{"compound": "PdIn₆", "space_group": "P4/mmm", "system": "neutral In vacancy (V_{In}) (site 1 of 3), palladium-rich, 28 atoms/cell", "method": "PET-MAD-S 1.6 (machine-learned potential)", "formation energy E_f [eV]": -0.2}
{"compound": "Ta3Nb2C5", "space_group": "Immm", "system": "(010) surface, 8.9 Å film", "method": "SevenNet-0 (machine-learned potential)", "surface energy per unit area [J m⁻²]": 1.6}
{"compound": "In₂Ga₃PSb₄", "space_group": "Cm", "system": "neutral Sb vacancy (V_{Sb}) (next to 3 Ga and 1 In), simulation box of 30 atoms", "method": "PBEsol", "remark": "doubtful: the moment doesn't fit the electron count, so bands are partly filled on this k-mesh", "total spin magnetic moment of the cell [μ_B]": 0.555, "largest single-site spin moment (m_max) [μ_B]": 0.064}
{"compound": "MnPb₂", "space_group": "I4/mcm", "method": "r2SCAN", "remark": "not the ground state; doubtful: it includes the strain energy of another functional's geometry", "enthalpy of formation [eV atom⁻¹]": 0.1}
{"compound": "AlB2-type TiB₂", "system": "(10-11) surface, 8.1 Å thin film", "method": "HSE12s", "WF [eV]": 4.6, "expt.": "TiB2 (P6/mmm): work function = 4.19 eV"}
{"compound": "NiZnAl₄", "space_group": "I4₁/amd", "system": "(110) surface, 6.1 Å thin film", "method": "HSE06", "WF [eV]": 4.5}
{"compound": "Sc₆Zn₄CdSi", "space_group": "Cmmm", "method": "HSE06", "D(E) averaged from about 0.4 eV below to about 0.4 eV above EF [states/eV per atom]": 0.490, "formation energy referenced to the Cmmm phases of Sc₆Zn₅Si and Sc₆Cd₅Si [meV/atom]": 8.481}
{"compound": "monteponite (CdO)", "system": "Ge dopant on a Cd site (Ge_{Cd}), site fraction 1/16", "method": "r2SCAN", "substitution energy E_sub [eV]": 0.5}
{"compound": "Hf₃Zr₄N₇", "space_group": "C2/m", "system": "neutral Hf vacancy (V_{Hf}) (site 1 of 2), 42-atom cell, chemical potentials of the pure elements", "method": "PBEsol", "formation energy E_f [eV]": 2.9}
{"compound": "Hf5Ti2C7", "space_group": "C2/m", "system": "neutral C vacancy (site 4 of 4), 42-atom cell", "method": "r2SCAN", "D(E) averaged from about 0.4 eV below to about 0.4 eV above EF [states/eV per atom]": 0.159}
{"compound": "TaMnNiRh₅", "space_group": "Pmmm", "method": "LDA", "calculated bandgap energy [eV]": 0.0}
{"compound": "ScZrTe", "space_group": "P4/nmm", "method": "PBEsol", "D(E) averaged from about 0.4 eV below to about 0.4 eV above EF [states/eV per atom]": 0.714}
{"compound": "WRhPt", "space_group": "I4mm", "system": "(110) surface, 5.8 Å thin film", "method": "vdW-DF2", "WF [eV]": 5.3}
{"compound": "AuO", "space_group": "C2/c", "system": "neutral O vacancy (V_{O}), simulation box of 32 atoms", "method": "r2SCAN", "D(E) averaged from about 0.4 eV below to about 0.4 eV above EF [states/eV per atom]": 0.173}
{"compound": "Nb₅Te₄", "space_group": "I4/m", "system": "Sc dopant on a Nb site (Sc_{Nb}) (7-fold site), site fraction 1/15", "method": "PBEsol", "substitution energy E_sub [eV]": -1.5}
{"compound": "BaPd₂Sb₂", "space_group": "P4/nmm", "system": "Bi dopant on a Sb site (Bi_{Sb}) (4-fold site), site fraction 1/12", "method": "PBEsol", "remark": "doubtful: it relaxed to a cell whose proportions differ from the given one's by over 8%", "D(E) averaged from about 0.4 eV below to about 0.4 eV above EF [states/eV per atom]": 0.510}
{"compound": "WSi₇C₈", "space_group": "Pm", "method": "GFN1-xTB (tight binding)", "D(E) averaged from about 0.4 eV below to about 0.4 eV above EF [states/eV per atom]": 0.129}
{"compound": "CaCu₃SiGe₃O₁₂", "space_group": "R-3", "method": "HSE06", "net magnetic moment μ [Bohr magnetons per atom]": 0.1}
{"compound": "WSe₃", "space_group": "P2₁/m", "method": "mBEEF", "D(E) averaged from about 0.4 eV below to about 0.4 eV above EF [states/eV per atom]": 0.352}
{"compound": "ordered AgCl₀.₅Br₀.₅", "space_group": "Fmm2", "system": "(100) surface, 11.2 Å thin film", "method": "LDA", "remark": "doubtful: it includes the strain energy of another functional's geometry", "surface energy per unit area [J m⁻²]": 0.2}
{"compound": "Zr₃RhGa₅", "space_group": "P-62m", "system": "(10-10) surface, 5.7 Å thin film", "method": "HISS", "WF [eV]": 4.0}
{"compound": "Co₆Pd₃PtNi₆", "space_group": "Fmm2", "method": "r2SCAN", "average volume per atom [Å³ per atom]": 12}
{"compound": "AlGaPbBr₆", "space_group": "R3", "method": "r2SCAN+D3(BJ)", "calculated bandgap energy [eV]": 3.1}
{"compound": "ordered RhAl₀.₁₂₅Ga₀.₈₇₅", "space_group": "R3", "method": "PET-OMAD-S+D3(BJ) (machine-learned potential)", "enthalpy of formation [eV atom⁻¹]": -0.7}